compound & symmetry & system & functional & remark & result \\
\hline
orthorhombic FePtPdNi intermetallic & Pmmm, No. 47 & - & EAM (force field) & - & compression modulus 194 GPa \\
H5As3O10 & P-1 & - & DFT (r2SCAN) & - & calculated band gap 4.09 eV \\
orthorhombic ZrTaWMoAl$_{12}$ & Pmm2, No. 25 & - & EAM (force field) & - & G$_{Hill}$ 15.69 GPa; Hill-averaged Young's modulus 44.50 GPa; highest Gamma-point phonon wavenumber of the calculated cell 277.0 cm-1; ΔH$_{mix}$ relative to Ta$_2$WMoAl$_{12}$ (Pmmm) and Zr$_2$WMoAl$_{12}$ (Pmmm) -4.446 meV per atom; Poisson's ratio (Hill) 0.418; aggregate compressional wave velocity V$_P$ 4.580 km/s \\
1T-HfS$_2$ & P$\bar{3}$m1, No. 164 & Sb$_{Hf}$, +3% biaxial strain in the (0001) plane, 1/9 doping & revPBE & doubtful: it includes the strain energy of another functional's geometry & substitution energy 4.94 eV \\